{"formula": "AuMnNa4O5", "sg": "Cmcm", "xc": "PBE+U", "cell volume per atom [Å^3/atom]": 13.6}
{"formula": "GeSi3O8", "sg": "C2/m", "case": "at 4 GPa", "xc": "rigid-ion Morse (force field)", "cell volume per atom [Å^3/atom]": 8.5}
{"formula": "SnZrSr2O6", "sg": "P4/mmm", "xc": "PBEsol", "cell volume per atom [Å^3/atom]": 13.8}
{"formula": "ZrTi2N3", "sg": "Immm", "case": "+0.5% biaxial strain in the (001) plane", "xc": "r2SCAN", "cell volume per atom [Å^3/atom]": 10.5}
{"formula": "chromium antimonate (CrSbO4)", "sg": "Cmcm", "xc": "PBEsol", "remark": "not the ground state", "cell volume per atom [Å^3/atom]": 12.0}
{"formula": "AlB5P6", "sg": "Amm2", "case": "at 1 GPa", "xc": "PBE+D3(BJ)", "cell volume per atom [Å^3/atom]": 15.8}
{"formula": "W3Ti", "sg": "Ama2", "xc": "PBEsol", "cell volume per atom [Å^3/atom]": 15.7}
{"formula": "SnSi7", "sg": "P3m1", "case": "+1% (0001) biaxial strain", "xc": "PET-MAD-S 1.6 (machine-learned potential)", "cell volume per atom [Å^3/atom]": 22.2}